[BEEF-vdW] Ag3Ga2InSeS5 (P1) (remark: doubtful: it includes the strain energy of another functional's geometry): ΔE_f = -0.51 eV atom⁻¹
[DFT-LDA] Mn₃Al₃SiGe₂ (#39) (remark: doubtful: it includes the strain energy of another functional's geometry): ΔE_f = -0.31 eV atom⁻¹
[r2SCAN meta-GGA] lithium zinc germanate (#121): ΔE_f = -2.07 eV atom⁻¹
[r2SCAN+D3(BJ)] W₂MoS₄Te₂ (#8): ΔE_f = -0.69 eV atom⁻¹
[MACE-MPA-0 (machine-learned potential)] MgTlO6Br (P-31c): ΔE_f = -0.68 eV atom⁻¹
[HSE06 hybrid DFT] Na₂CeN₂ (#164) (remark: doubtful: it includes the strain energy of another functional's geometry): ΔE_f = -0.70 eV atom⁻¹
[rev-vdW-DF2] Sc₂STe₂ (#166): ΔE_f = -1.46 eV atom⁻¹
[HSE06 hybrid DFT] Cu5Al3 (P3m1): ΔE_f = -0.03 eV atom⁻¹
[optB86b-vdW] LuCuP2 (P4/nmm) (remark: doubtful: it includes the strain energy of another functional's geometry): ΔE_f = -0.88 eV atom⁻¹
[RPA@r2SCAN] InScAl₂N₄ (#156) (remark: doubtful: it includes the strain energy of another functional's geometry): ΔE_f = -1.15 eV atom⁻¹
[HSE06 hybrid DFT] K₂LiRhF₆ (#225): ΔE_f = -2.61 eV atom⁻¹
[TM] KHfTe₂ (#160): ΔE_f = -0.92 eV atom⁻¹